crystal	system	theory	remark	⁶⁹Ga isotropic hyperfine coupling [MHz]	⁶⁹Ga anisotropic hyperfine parameter b (A∥ = a + 2b) [MHz]
β-gallium oxide	Li-Fe pair (LiGa–FeGa), charge -2, spin 5/2, on the Ga site with 6 O at a mean 2.00 Å and the Ga site with 6 O at a mean 2.00 Å, about C1 symmetry, nucleus: Ga with 4 O at 1.79 to 1.88 Å, 3.23 Å from the atom with the most spin	r2SCAN on HSE06 geometries	the isotropic part lacks core polarization; in a test radical the isotropic part was over 25% off the all-electron value	17.5	1.28
gallium nitride (GaN)	N-Sc pair (Nᵢ–Sc_{Ga}), charge 0, spin 1/2, about C1 symmetry, nucleus: Ga with 4 N at 1.92 to 1.94 Å, 2.75 Å from the atom with the most spin	PBEsol on HSE06 geometries	the isotropic part lacks core polarization	171	18.9